Simulation summary

Q: What does DD-PBE0 give for H_i in amorphous InGaZnO₄ with a low mass density of 5.53 g/cm³ (remark: a learned potential made the glass; not checked against measurements; some of its traps are shallow in r2SCAN, and may ionise in a larger cell)?
A: The σ[E(OH + 2 adjacent trapped e⁻) − E(hydride)] across sites for q = -1 is 0.34 eV.

Task: estimate the HSE06 hybrid DFT result for a Mg–F defect pair (Mg_{Si}–F_{O}) in α-quartz SiO₂ (charge 0, spin 1/2, about C1 symmetry, nucleus: F with 1 Si at 1.63 Å and 1 Mg at 1.95 Å, part of the defect, 2.98 Å from the atom with the most spin) (remark: HSE06, which gave the structure, may spread the hole too far; in a test radical the isotropic part was over 25% off the all-electron value).
Answer: smallest-magnitude principal value of the ¹⁹F hyperfine tensor 1.75 MHz, ¹⁹F principal hyperfine coupling constant (intermediate in magnitude) -4.92 MHz, ¹⁹F hyperfine A-tensor eigenvalue with the largest absolute value -5.17 MHz and core-polarization contribution to the isotropic ¹⁹F hyperfine constant 0.08 MHz